Calculated properties

crystal; symmetry; functional; result
RbLaGe2Cl8; P-1; r2SCAN+rVV10; "energy above hull (E_hull) 102 meV per atom; cohesion energy 3.72 eV/atom; ρ_calc 2.92 g/cm3"
TlMnScBr6; P-31c; r2SCAN+U+rVV10; "main component Vzz of the EFG tensor at Sc -0.188 ×10²¹ V/m²; EFG asymmetry parameter η at the Sc site 0.00; size of the Sc NMR quadrupolar coupling CQ 1.00 MHz; maximum scandium nuclear quadrupole resonance (NQR) frequency 0.215 MHz; main component Vzz of the EFG tensor at Br -12.9 ×10²¹ V/m²; EFG asymmetry parameter η at the Br site 0.21"
Ca2PdZn4Si3; P-4m2; HSE; theoretical band gap 0.00 eV
CaGaSn; P63/mmc; r²SCAN; "imaginary dielectric function ε2 (interband only) at 3 eV 22; imaginary dielectric function ε2 (interband only) at 5 eV 6.9"
BiScO4; P2/c; r²SCAN; compression modulus 151 GPa
KDy(CO3)2; C2/c; r2SCAN shifted to the HSE06 gap; "long-wavelength refractive index 1.64; ε∞ 2.68; index of refraction n for 589 nm light 1.65; long-wavelength Δn 0.123; birefringence Δn at 589 nm 0.128; Abbe number Vd 62"
CaPdBi2; Cmcm; r2SCAN+rVV10; "unscreened intraband plasma energy 4.29 eV; lowest unscreened intraband plasma energy over electric-field directions 3.14 eV; lowest plasmon excitation energy 12.09 eV; localized surface plasmon resonance quality factor −ε1/ε2 at 633 nm 0.10; solar absorptance αs (opaque) 42 %; daylight transmission at 10 nm thickness 29 %"
Rh4IrPt3; C2/m; r²SCAN; "distance between the nearest iridium and platinum atoms 2.70 angstrom; distance between the nearest rhodium and platinum atoms 2.70 angstrom; distance between the nearest rhodium and iridium atoms 2.72 angstrom"